First-principles data

[DFT (PBEsol)] Zn5Sc3 in Cmmm, #65: bulk modulus B_0 = 84 GPa
[rev-vdW-DF2] CoAsO4 in Pnc2, #30: bulk modulus B_0 = 222 GPa
[MACE-MPA-0 (machine-learned potential)] ZrV2Se4 in Cm, #8: bulk modulus B_0 = 58 GPa
[PET-OMat-S (machine-learned potential)] FeBi2PbO6 in R3, R3 order with 29% unlike pairs: bulk modulus B_0 = 88 GPa
[PET-OMat-S (machine-learned potential)] TiPdHg2 in P4/mmm, #123 (remark: not the ground state): bulk modulus B_0 = 108 GPa
[GAM] SnO2 in I-42d, #122: bulk modulus B_0 = 17 GPa; vs measured: SnO2 (rutile, P42/mnm): bulk modulus = 203 GPa
[HSE12s] Au2ZnIn3 in Pn-3m: bulk modulus B_0 = 75 GPa
[HSE06 hybrid DFT] PtAg3 in I4/mmm, #139, in the unit cell of PtZn3: bulk modulus B_0 = 293 GPa
[PET-OMat-S (machine-learned potential)] Yb4SiSe3 in I4/mmm, #139: bulk modulus B_0 = 79 GPa
[DFT (PBEsol)] AgSc2CSn in P4/mmm, #123: bulk modulus B_0 = 106 GPa
[PET-MAD-S 1.6 (machine-learned potential)] BaPAs in P21/m, #11: bulk modulus B_0 = 42 GPa
[PET-OMAD-S (machine-learned potential)] CaAg2SnTe4 in I-42m, #121: bulk modulus B_0 = 33 GPa